With rev-vdW-DF2, we obtain for the elementary step cyclo[C(C(C)(CH₃))CCHC(CH₃)(O)CHCH]* -> cyclo[C(C(C)(CH₂))CCHC(CH₃)(O)CHCH]* + H* on the Ru(101̄1) surface (remark: not checked against measurements) a reaction energy at infinite separation of the adsorbed species of -0.23 eV.
Calculations on NMe3 adsorbed on 4H-SiC(0001), with one OH on each top Si atom (coverage 1.02 per nm², intact) with rev-vdW-DF2//r²SCAN+rVV10 (remark: not checked against measurements; an idealized termination) yield an E_ad (negative values indicate attraction to the surface) of -0.56 eV.